When Pd2CuAg3 in P-1 is calculated with r²SCAN, the average QTAIM charge of Pd is -0.20 e, the average QTAIM charge of Cu is 0.22 e and the average QTAIM charge of Ag is 0.06 e.
When orthorhombic Hf2RhIrGe2 in Pmc21, #26 is calculated with r²SCAN, the principal EFG component Vzz at the Rh site is -3.38 ×10²¹ V/m² and the electric field gradient asymmetry η at the rhodium nucleus is 0.62.